Simulation summary

1. hydroxylated m-ZrO2(-111) slab carrying 4.5 bridging OH per nm², reaction Mo(NMe2)4 → Mo(NMe2)3* + NMe2* (with further changes of bonds; Mo(NMe2)4 = tetrakis(dimethylamido)molybdenum), 1.33 nm² cell, gas at 10 Pa: transition-state theory on rev-vdW-DF2//r²SCAN+rVV10 (remark: this method missed its lab check on sticking probabilities; a lower path may exist; includes a rearrangement of the surface; its electronic state is in doubt; other bonds change too; with estimated vibrations) log10(net TOF / s⁻¹) at 150 °C, without competing reactions -8.3, log10(net TOF / s⁻¹) at 250 °C, without competing reactions -7.9, log10(net TOF / s⁻¹) at 350 °C, without competing reactions -7.6, log10(net TOF / s⁻¹) at 450 °C, without competing reactions -7.3
2. GaN, point defect C_N: DD-RSH-CAM (remark: this method missed its lab check on levels) ZPL (e⁻ capture at q = 0) 2.43 eV, relaxation energy for electron capture in charge state 0 0.63 eV, mean phonon energy ħω for electron capture at q = 0 63 meV, S (Huang–Rhys, lower bound) for e⁻ capture at q = 0 10.1, classical nonradiative multiphonon (NMP) barrier for electron capture in charge state 0 1.28 eV, peak emission energy E_em for electron capture at charge 0 (if radiative) 1.80 eV
3. non-crystalline In–Ga–Zn oxide with [In]:[Ga]:[Zn] = 1:3:2, O atom (bonded to 2 In, 1 Ga and 1 Zn; 3.31 Å from the defect) at interstitial H (charge -1; as a hydroxyl; nearest metals Zn at 2.2 Å, Ga at 2.5 Å, Ga at 2.7 Å, In at 2.8 Å and Ga at 3.0 Å): HSE06 on r²SCAN geometries (remark: such values missed their lab check; a learned potential made the glass; it may ionize in a larger cell; metals trap two of the electrons, and in HSE06 such forms are almost never as stable as charge +1; includes a lasting rearrangement of the glass) NQCC C_Q for ¹⁷O -3.54 MHz
4. Ru(0001) (clean surface), reaction HfCp(NMe2)3 → Hf(C5H5)(NMe2)2* + NMe2* (HfCp(NMe2)3 = (cyclopentadienyl)tris(dimethylamido)hafnium) at a full inhibitor layer of butanal (bound by butanal → C4H7O* + ½ H2; 3.8 per nm²), 1.57 nm² cell: optB88-vdW//r²SCAN+rVV10 (remark: not checked against measurements) reaction energy with the products still adsorbed, referenced to the separated reactants 0.96 eV
5. hexagonal TaSi2 (P6_222), chlorine displaced off-center from the tantalum lattice site: LAK + defect scattering theory (remark: not checked against measurements) direction-averaged residual resistivity per atomic percent in the dilute limit 65.0 μΩ cm per at.%
6. a-Ga2O3, O atom (bonded to 3 Ga; to 4 Ga without the defect; 2.62 Å from the defect) at interstitial H (charge -1; as H on metal; nearest metals Ga at 1.6 Å, Ga at 2.3 Å, Ga at 2.6 Å, Ga at 2.7 Å and Ga at 3.1 Å): LAK on r²SCAN geometries (remark: such values missed their lab check; a learned potential made the glass; usually not the lowest form at this charge; includes a lasting rearrangement of the glass) NQCC C_Q for ¹⁷O 4.37 MHz
7. tetragonal Ti2N (P4_2/mnm), point defect Cu_Ti, rich limits set by the pure elements or spontaneous vacancies, ignoring other compounds: RPBE on r²SCAN geometries (remark: not checked against measurements) solution energy of Cu under Ti-rich conditions, relative to bulk Cu 3.06 eV, solution energy of Cu under N-rich conditions, relative to bulk Cu 1.28 eV
8. amorphous Al2O3 with 7.2 OH per nm², reaction [C6H5N]H* + AlMe2(OiPr) → [C6H5N]AlMe(OiPr)* + CH4 (AlMe2(OiPr) = isopropoxodimethylaluminium) at a full inhibitor layer of aniline (bound by aniline + OH* → C6H6N* + H2O; 4.5 per nm²), less one molecule per cell,, 1.11 nm² cell, gas at 10 Pa: transition-state theory on optB88-vdW//r²SCAN+rVV10 (remark: not checked against measurements; one patch of a glass that a learned potential made; the slab has a lower form; with estimated vibrations) log10(net TOF / s⁻¹) at 150 °C, without competing reactions -4.7, log10(net TOF / s⁻¹) at 250 °C, without competing reactions -4.9, log10(net TOF / s⁻¹) at 350 °C, without competing reactions -5.1
9. perovskite-type SrTiO3 with 2 Gd and 1 vacancy, both on the Sr sublattice, per 4 formula units, lowest arrangement found, stress-free, space group Pm, pseudocubic axes a ≤ b ≤ c: PBEsol (remark: not checked against measurements; the cell is polar, so this may be a frozen ferroelectric's response; omits the quantum motion that keeps real SrTiO3 non-polar; includes local shifts around the defects) ionic contribution to the polarization based on formal charges 29.9 μC cm⁻²
10. low-density a-InGaZnO4 model with ρ = 4.75 g·cm⁻³, O atom (bonded to 2 In and 1 Ga; 3.33 Å from the defect) at interstitial H (charge -1; as a hydroxyl; nearest metals Ga at 2.6 Å, In at 2.9 Å, In at 3.0 Å, Ga at 3.8 Å and Zn at 3.8 Å): r2SCAN (remark: such values missed their lab check; a learned potential made the glass; metals trap two of the electrons, and in HSE06 such forms are almost never as stable as charge +1) NQCC C_Q for ¹⁷O 3.93 MHz, quadrupole asymmetry parameter η 0.57
11. W(001)/o-Hf0.5Zr0.5O2/W(001) capacitor with an excess of 6.0 O/nm², O atom (bonded to 1 Hf at 2.09 Å and 2 W at 2.09 to 2.14 Å; 1.4 Å outside the electrode's outer plane that the polarization points away from) in a stack: r²SCAN ΔSCF (remark: atoms' shifts narrowly missed their lab check; one small model of the interface; the stack has a lower, rebuilt form; the oxide's binding energies are probably too high) O 1s core-electron binding energy (CEBE) from the Fermi level, with one-line calibration to experiment 530.29 eV
12. 4H-SiC (P6_3mc), H_i–C_i pair, 4H polytype, charge 0, spin 1/2, about Cs symmetry, nucleus: H with 1 C at 1.09 Å, part of the defect, 2.04 Å from the atom with the most spin: PBEsol on HSE06 geometries isotropic hyperfine constant a of the ¹H nucleus -5.54 MHz, ¹H anisotropic hyperfine constant b (A∥ = a + 2b) 3.35 MHz, spin-up minus spin-down electron count in the atom's Voronoi cell 0.006 electrons